We ran mBEEF on the (101̄0) surface of hexagonal Hf₂AlB₆ (space group P6/mmm) (slab thickness = 18.5 Å) (remark: doubtful: it includes the strain energy of another functional's geometry) and found that its surface formation energy is 3.36 J/m2.
We ran r2SCAN+D3(BJ)-ATM on the (001) surface of orthorhombic Ti₆CO₂ (space group Pnnm) (slab thickness = 17.8 Å) (remark: doubtful: it includes the strain energy of another functional's geometry) and found that its surface formation energy is 2.31 J/m2.
We ran HSE06 hybrid DFT on the (100) surface of orthorhombic Ir₅Pt (space group Cmmm) (slab thickness = 5.8 Å) (remark: doubtful: it includes the strain energy of another functional's geometry) and found that its surface formation energy is 3.12 J/m2.
When the (110) surface of tetragonal Ti₅Rh₄Pt (space group P4/mmm) (slab thickness = 6.1 Å) is calculated with HSE06 hybrid DFT (remark: doubtful: it includes the strain energy of another functional's geometry), the surface formation energy is 2.03 J/m2.
We ran HSE06 hybrid DFT on the (10-10) surface of RbBS2 (space group R-3c) (7.6 Å film) and found that its surface formation energy is 0.25 J/m2.
We ran BEEF-vdW on the (112̄0) surface of hexagonal Mn₄ZnGaC₂ (space group P6̄m2) (slab thickness = 7.1 Å) (remark: doubtful: it includes the strain energy of another functional's geometry) and found that its surface formation energy is 1.99 J/m2.
We ran DFT (PBEsol) on the (10-10) surface of BaO (space group P63/mmc) (3.9 Å film) and found that its surface formation energy is 0.39 J/m2.
We ran r2SCAN+rVV10 on the (100) surface of orthorhombic CaMgGe (space group Pnma) (slab thickness = 11.1 Å) and found that its surface formation energy is 1.01 J/m2.
We ran DFT-LDA on the (001) surface of orthorhombic IrPTe (space group Pbca) (slab thickness = 12.2 Å) (remark: doubtful: it includes the strain energy of another functional's geometry) and found that its surface formation energy is 1.03 J/m2.
We ran HSE06 hybrid DFT on the (010) surface of HgZn3STe3 (space group Amm2) (12.7 Å film) and found that its surface formation energy is 0.30 J/m2.
We ran DFT (PBEsol) on the (010) surface of CdSiPAs (space group Cc) (8.1 Å film) and found that its surface formation energy is 0.71 J/m2.
When the (110) surface of tetragonal B₂CS (space group I4̄2d) (slab thickness = 8.8 Å) is calculated with MACE-MPA-0+D3(BJ) (machine-learned potential), the surface formation energy is 1.10 J/m2.
When the (010) surface of Sr2PdAg (space group P21/m) (6.9 Å film) is calculated with HSE06 hybrid DFT (remark: doubtful: it includes the strain energy of another functional's geometry), the surface formation energy is 0.61 J/m2.
We ran r2SCAN+rVV10+SOC on the (010) surface of orthorhombic AgF₂ (space group Pbcn) (slab thickness = 15.9 Å) (remark: doubtful: it includes the strain energy of another functional's geometry) and found that its surface formation energy is 0.97 J/m2.
When the (100) surface of tetragonal Ba₆CaMg (space group I4/mmm) (slab thickness = 15.9 Å) is calculated with DFT (PBEsol), the surface formation energy is 0.38 J/m2.
When the (100) surface of tetragonal YNiSiN (space group P4/nmm) (slab thickness = 5.4 Å) is calculated with mBEEF (remark: doubtful: it includes the strain energy of another functional's geometry), the surface formation energy is 1.74 J/m2.
We ran PET-OMAD-S+D3(BJ) (machine-learned potential) on the (100) surface of orthorhombic RbAu₂AsS₄ (space group I222) (slab thickness = 9.3 Å) and found that its surface formation energy is 0.58 J/m2.
We ran r2SCAN meta-GGA on the (010) surface of orthorhombic Al₂B₃As₃Sb₂ (space group Imm2) (slab thickness = 3.7 Å) (remark: doubtful: the cells may differ in a second way, such as a distortion that only some of them made, so their differences needn't come from the stated change) and found that its surface formation energy is 0.66 J/m2.
We ran AM05 on the (101̄0) surface of hexagonal Ti₃Pd₃Ge₂Si (space group P6̄2m) (slab thickness = 22.6 Å) (remark: doubtful: it includes the strain energy of another functional's geometry) and found that its surface formation energy is 2.25 J/m2.
We ran r2SCAN meta-GGA on the (112̄0) surface of hexagonal MgPbSSe (space group P6̄m2) (slab thickness = 5.9 Å) and found that its surface formation energy is 0.56 J/m2.
When the (100) surface of orthorhombic SrZnOTe (space group Cmc2₁) (slab thickness = 4.2 Å) is calculated with HSE06 hybrid DFT, the surface formation energy is 0.46 J/m2.
When the (11-20) surface of Ti2GeN (space group R-3m) (6.0 Å film) is calculated with PET-OMat-S (machine-learned potential), the surface formation energy is 1.76 J/m2.
When the (110) surface of L21 ScCu₂Al (slab thickness = 8.7 Å) is calculated with r2SCAN meta-GGA, the surface formation energy is 1.60 J/m2.
We ran r2SCAN meta-GGA on the (100) surface of monoclinic InGa₃Al₂As₆ (space group C2) (slab thickness = 12.1 Å) and found that its surface formation energy is 0.77 J/m2.